Calculated properties

rhombohedral LaGaO3 (R-3c) was studied in r²SCAN, where its E(VB) − E(VB−1) equals 0.16 eV.